compound, symmetry, method, lightness L*, "a* (+ red, − green)", b*, lowest plasma energy ħω_p over all polarisations [eV], fraction of incident solar radiation absorbed by a flat surface [%], localized surface plasmon resonance quality factor −ε_1/ε_2 at 633 nm
CaIn7Sn, Cm, r2SCAN meta-GGA, 93, 0.00, 1, 5.14, 18, 1.36